Computed values

Calculations on an O atom (bonded to 3 Ga at 1.84 to 1.95 Å) (the lower in coupling of 2 such) in amorphous indium gallium oxide with an atomic In:Ga ratio of 1:5 (pristine structure from quench run 7) with r²SCAN with semicore states (remark: such values missed their lab check; a learned potential made the glass) yield an oxygen-17 quadrupolar coupling C_Q of 5.16 MHz.

Calculations on an O atom (bonded to 3 In and 1 Zn at 1.99 to 2.21 Å) in amorphous oxide with a metal composition of In:Ga:Zn = 3:1:1 (pristine structure from quench run 7) with r²SCAN with semicore states (remark: such values missed their lab check; a learned potential made the glass) yield an oxygen-17 quadrupolar coupling C_Q of -1.67 MHz.

Calculations on an O atom (bonded to 2 In and 2 Ga; 3.85 Å from the defect) at interstitial H (charge -1; as H on metal; nearest metals In at 1.8 Å, In at 2.0 Å, In at 3.0 Å, In at 3.4 Å and Ga at 3.5 Å) in amorphous In-Ga oxide (In:Ga = 2:1) with HSE06 on r²SCAN geometries (remark: such values missed their lab check; a learned potential made the glass; usually not the lowest form at this charge; includes a lasting rearrangement of the glass) yield an oxygen-17 quadrupolar coupling C_Q of -2.17 MHz.

With HSE06 on r²SCAN geometries, we obtain for an O atom (bonded to 2 In and 1 Ga; 3.75 Å from the defect) at interstitial H (charge -1; as H on metal; nearest metals In at 1.8 Å, In at 1.9 Å, Ga at 2.6 Å, Ga at 3.0 Å and Ga at 3.1 Å) in amorphous indium gallium oxide with an atomic In:Ga ratio of 1:2 (remark: such values missed their lab check; a learned potential made the glass; usually not the lowest form at this charge; includes a lasting rearrangement of the glass) an oxygen-17 quadrupolar coupling C_Q of 5.50 MHz.

Calculations on an O atom (bonded to 2 Ga and 1 Zn; 3.20 Å from the defect) at an O vacancy (charge 0; the missing O was bonded to 4 Zn; nearest metals Zn at 1.6 Å, Zn at 1.8 Å, Zn at 1.8 Å, Zn at 2.9 Å and Zn at 3.1 Å) in amorphous oxide with a metal composition of In:Ga:Zn = 1:3:6 with DFT (r2SCAN) (remark: such values missed their lab check; a learned potential made the glass) yield an oxygen-17 quadrupolar coupling C_Q of 5.88 MHz and an EFG asymmetry parameter η of 0.13.

Calculations on an O atom (bonded to 1 In, 1 Ga and 1 Zn; 2.93 Å from the defect) at an O vacancy with one H 4.3 Å away (charge +1; as H on metal; the missing O was bonded to 3 Ga and 1 Zn; the metals nearest to the vacant site are Ga at 2.1 Å, Zn at 2.2 Å, Ga at 2.4 Å, Ga at 2.5 Å and Ga at 3.1 Å) in a-InGaZnO4 at a low density of 5.53 g/cm³ with HSE06 on r²SCAN geometries (remark: such values missed their lab check; a learned potential made the glass; the structure isn't a minimum in HSE06) yield an oxygen-17 quadrupolar coupling C_Q of 5.87 MHz.

With DFT (r2SCAN), we obtain for an O atom (bonded to 1 In, 2 Ga and 1 Zn; 2.55 Å from the defect) at interstitial H (charge -1; as H on metal; nearest metals In at 2.0 Å, In at 2.0 Å, Ga at 2.6 Å, Zn at 3.2 Å and In at 3.3 Å) in amorphous In-Ga-Zn oxide (In:Ga:Zn = 2:3:1) (remark: such values missed their lab check; a learned potential made the glass; usually not the lowest form at this charge) an oxygen-17 quadrupolar coupling C_Q of 3.45 MHz and an EFG asymmetry parameter η of 0.43.

Calculations on an O atom (bonded to 3 Ga; 3.07 Å from the defect) at interstitial H (charge +1; as a hydroxyl; nearest metals Ga at 2.4 Å, Ga at 2.4 Å, Ga at 2.6 Å, Ga at 2.9 Å and Ga at 2.9 Å) in amorphous gallium zinc oxide with an atomic Ga:Zn ratio of 2:1 with DFT (r2SCAN) (remark: such values missed their lab check; a learned potential made the glass; includes a lasting rearrangement of the glass) yield an oxygen-17 quadrupolar coupling C_Q of 5.59 MHz and an EFG asymmetry parameter η of 0.27.